{"formula": "a rearranged form of hydroxylated tetragonal SrTiO3(001), SrO-ended, with OH that bridge two Sr and lattice OH, after replacing 3.3 OH per nm² by Br", "case": "1.21 nm² cell", "xc": "r2SCAN+rVV10", "remark": "from a provisional projection", "ICOHP(Br-Sr), mean for added Br bonded to 2 Sr [eV]": -1.05, "average Br–Sr ICOBI of added Br atoms coordinated to 2 Sr": 0.18}